Formula & Symmetry & Theory & Result \\
\hline
tetragonal PdNiMgF$_6$ & No. 102 & DFT-HSE06 & electronic permittivity 2.46; refractive index 1.57; birefringence 0.043; reflectance below the gap 0.049; electronic polarisability 8.44 Å³ per formula unit \\
monoclinic SnGe$_2$As$_3$ & No. 12 & r2SCAN+rVV10 & rms displacement at 298 K (Sn, a) 0.121 Å; rms displacement at 298 K (Sn, b) 0.099 Å; rms displacement at 298 K (Sn, c) 0.119 Å; rms displacement at 298 K (Ge, a) 0.132 Å; rms displacement at 298 K (Ge, b) 0.096 Å; rms displacement at 298 K (Ge, c) 0.116 Å \\